Within DFT-r2SCAN, a (0001)-oriented surface of hexagonal CrPt3 (P63/mmc, hexagonal) (film thickness 6.7 Å) is found to have an average nearest-neighbour interatomic distance of 2.725 Å, a film thickness (nucleus to nucleus) of 4.627 Å and a shortest interatomic distance d_min of 2.704 Å.
Within DFT-HSE06, a (110)-oriented surface of chalcopyrite As2BeGe (film thickness 11.4 Å) is found to have an average nearest-neighbour interatomic distance of 2.278 Å, a film thickness (nucleus to nucleus) of 9.988 Å and a shortest interatomic distance d_min of 2.200 Å.
A (100)-oriented surface of tetragonal FePd3 (I4/mmm, tetragonal) (film thickness 7.7 Å) was studied in DFT-r2SCAN, where its average nearest-neighbour interatomic distance equals 2.616 Å, its film thickness (nucleus to nucleus) equals 5.908 Å and its shortest interatomic distance d_min equals 2.575 Å.
Within DFT-PBEsol, a (010)-oriented surface of monoclinic Br2K (C2/m, monoclinic) (film thickness 7.4 Å) is found to have an average nearest-neighbour interatomic distance of 2.859 Å, a film thickness (nucleus to nucleus) of 5.361 Å and a shortest interatomic distance d_min of 2.534 Å.
Within DFT-PBEsol, a (001)-oriented surface of orthorhombic Ca2Ni (Cmcm, orthorhombic) (film thickness 4.0 Å) is found to have an average nearest-neighbour interatomic distance of 2.490 Å, a film thickness (nucleus to nucleus) of 2.905 Å and a shortest interatomic distance d_min of 2.191 Å.
A (11-20)-oriented surface of rhombohedral FeMnNi2 (R3m, rhombohedral) (film thickness 6.1 Å) was studied in DFT-PBEsol (remark: doubtful), where its average nearest-neighbour interatomic distance equals 2.377 Å, its film thickness (nucleus to nucleus) equals 5.058 Å and its shortest interatomic distance d_min equals 2.361 Å.
Within DFT-r2SCAN, a (10-10)-oriented surface of hexagonal IrLaSn (P-62m, hexagonal) (film thickness 12.9 Å) is found to have an average nearest-neighbour interatomic distance of 2.848 Å, a film thickness (nucleus to nucleus) of 11.60 Å and a shortest interatomic distance d_min of 2.689 Å.
Within DFT-PBEsol, a (110) film of RuB2 (about 7 Å thick, with C for the outermost B) is found to have an average nearest-neighbour interatomic distance of 1.833 Å, a height difference Δz between the highest and lowest atoms of 5.531 Å and a nearest-neighbour separation between a substitutional atom and the host film of 1.651 Å.
A (010)-oriented surface of monoclinic C3MoTaTi (C2/m, monoclinic) (film thickness 9.3 Å) was studied in DFT-r2SCAN, where its average nearest-neighbour interatomic distance equals 2.098 Å, its film thickness (nucleus to nucleus) equals 7.775 Å and its shortest interatomic distance d_min equals 2.040 Å.
Within DFT-r2SCAN, a (110)-oriented surface of tetragonal GaHfSc2 (P4/mmm, tetragonal) (film thickness 4.5 Å) is found to have an average nearest-neighbour interatomic distance of 2.863 Å, a film thickness (nucleus to nucleus) of 2.315 Å and a shortest interatomic distance d_min of 2.856 Å.
Within DFT-PBEsol, the (110) surface of ErPtSb (F-43m) (4.6 Å film) is found to have an average nearest-neighbour interatomic distance of 2.671 Å, a film thickness (nucleus to nucleus) of 2.526 Å and a shortest interatomic distance d_min of 2.661 Å.
A (101)-oriented film of HgTi (≈14 Å thick, Hg → Pd substitution at the outermost Hg sites) was studied in DFT-PBEsol (remark: doubtful), where its average nearest-neighbour interatomic distance equals 2.778 Å, its height difference Δz between the highest and lowest atoms equals 11.66 Å and its nearest-neighbour separation between a substitutional atom and the host film equals 2.629 Å.
Within DFT-PBEsol, the (110) surface of CoCuInBi (Pmc21) (9.7 Å film) is found to have an average nearest-neighbour interatomic distance of 2.546 Å, a film thickness (nucleus to nucleus) of 8.882 Å and a shortest interatomic distance d_min of 2.465 Å.
A (100)-oriented surface of tetragonal ordered Ba0.5Ca0.5 (P4/nmm, tetragonal) (film thickness 9.3 Å) was studied in DFT-r2SCAN, where its average nearest-neighbour interatomic distance equals 4.025 Å, its film thickness (nucleus to nucleus) equals 7.504 Å and its shortest interatomic distance d_min equals 3.915 Å.
A (010)-oriented surface of monoclinic C4CrHfTi2 (C2/m, monoclinic) (film thickness 4.6 Å) was studied in DFT-r2SCAN, where its average nearest-neighbour interatomic distance equals 1.997 Å, its film thickness (nucleus to nucleus) equals 3.236 Å and its shortest interatomic distance d_min equals 1.843 Å.
Within DFT-r2SCAN, a (11-20)-oriented surface of 4H hexagonal metallic silver (film thickness 8.6 Å) is found to have an average nearest-neighbour interatomic distance of 2.829 Å, a film thickness (nucleus to nucleus) of 7.091 Å and a shortest interatomic distance d_min of 2.811 Å.
A (100)-oriented surface of tetragonal CoFeSn4 (I422, tetragonal) (film thickness 12.6 Å) was studied in DFT-PBEsol, where its average nearest-neighbour interatomic distance equals 2.608 Å, its film thickness (nucleus to nucleus) equals 11.77 Å and its shortest interatomic distance d_min equals 2.549 Å.
A (100)-oriented surface of tetragonal Na2RbSe4Ta (I-42m, tetragonal) (film thickness 3.8 Å) was studied in DFT-HSE06, where its average nearest-neighbour interatomic distance equals 2.656 Å, its film thickness (nucleus to nucleus) equals 2.726 Å and its shortest interatomic distance d_min equals 2.411 Å.
The (010) surface of CaMg5Ga2 (Immm) (12.6 Å film) was studied in DFT-r2SCAN, where its average nearest-neighbour interatomic distance equals 2.824 Å, its film thickness (nucleus to nucleus) equals 11.32 Å and its shortest interatomic distance d_min equals 2.740 Å.
Within DFT-HSE06, the (100) surface of Rb2AuCuTe2 (C2/m) (8.0 Å film) is found to have an average nearest-neighbour interatomic distance of 2.916 Å, a film thickness (nucleus to nucleus) of 4.388 Å and a shortest interatomic distance d_min of 2.479 Å.
The (101) surface of Zr2Ir (I4/mcm) (4.3 Å film) was studied in DFT-r2SCAN, where its average nearest-neighbour interatomic distance equals 2.593 Å, its film thickness (nucleus to nucleus) equals 2.670 Å and its shortest interatomic distance d_min equals 2.527 Å.
Within DFT-PBEsol, a (001)-oriented surface of tetragonal AlCo2Cu2 (I4/mmm, tetragonal) (film thickness 14.2 Å) is found to have an average nearest-neighbour interatomic distance of 2.422 Å, a film thickness (nucleus to nucleus) of 12.73 Å and a shortest interatomic distance d_min of 2.416 Å.
Within DFT-r2SCAN, a (110)-oriented surface of tetragonal Co5TaTi4 (P4/mmm, tetragonal) (film thickness 8.2 Å) (remark: doubtful) is found to have an average nearest-neighbour interatomic distance of 2.499 Å, a film thickness (nucleus to nucleus) of 6.506 Å and a shortest interatomic distance d_min of 2.384 Å.
The (110) surface of Mg4La2PtAg (Amm2) (9.7 Å film) was studied in DFT-r2SCAN, where its average nearest-neighbour interatomic distance equals 2.794 Å, its film thickness (nucleus to nucleus) equals 9.310 Å and its shortest interatomic distance d_min equals 2.566 Å.
Within DFT-r2SCAN, a (001)-oriented surface of monoclinic In6NiRh5 (P2/m, monoclinic) (film thickness 13.7 Å) is found to have an average nearest-neighbour interatomic distance of 2.706 Å, a film thickness (nucleus to nucleus) of 11.74 Å and a shortest interatomic distance d_min of 2.629 Å.
Within DFT-r2SCAN, the (111) surface of Rh3Ga (Pm-3m) (6.6 Å film) is found to have an average nearest-neighbour interatomic distance of 2.633 Å, a film thickness (nucleus to nucleus) of 4.410 Å and a shortest interatomic distance d_min of 2.617 Å.
Within DFT-r2SCAN, a (001)-oriented surface of tetragonal Ag8Al (I4/mmm, tetragonal) (film thickness 6.1 Å) is found to have an average nearest-neighbour interatomic distance of 2.821 Å, a film thickness (nucleus to nucleus) of 4.087 Å and a shortest interatomic distance d_min of 2.789 Å.
Within rev-vdW-DF2, a 2D sheet of hexagonal manganese disulphide (P63mc, hexagonal) (1L) is found to have an average nearest-neighbour interatomic distance of 2.318 Å, a height difference Δz between the highest and lowest atoms of 2.703 Å and an a of 3.262 Å.
A 2D sheet of triclinic indium sesquitelluride (P1, triclinic) (1L) was studied in rVV10, where its average nearest-neighbour interatomic distance equals 2.854 Å, its height difference Δz between the highest and lowest atoms equals 7.343 Å, its a equals 4.390 Å and its b lattice parameter equals 4.404 Å.
A 2D sheet of monoclinic Hf4PtS10 (C2/m, monoclinic) (1L) was studied in r2SCAN+D3(BJ), where its average nearest-neighbour interatomic distance equals 2.499 Å, its height difference Δz between the highest and lowest atoms equals 3.061 Å, its a equals 3.620 Å and its b lattice parameter equals 30.69 Å.
A (11-20)-oriented surface of rhombohedral Ag5Cu3 (R3m, rhombohedral) (film thickness 7.0 Å) was studied in DFT-r2SCAN, where its average nearest-neighbour interatomic distance equals 2.605 Å, its film thickness (nucleus to nucleus) equals 5.833 Å and its shortest interatomic distance d_min equals 2.388 Å.
Within r2SCAN+rVV10, a 2D sheet of rhombohedral platinum(IV) selenide (R-3m, rhombohedral) (2L) is found to have an average nearest-neighbour interatomic distance of 2.507 Å, a height difference Δz between the highest and lowest atoms of 8.444 Å and a mean interlayer distance of 5.793 Å.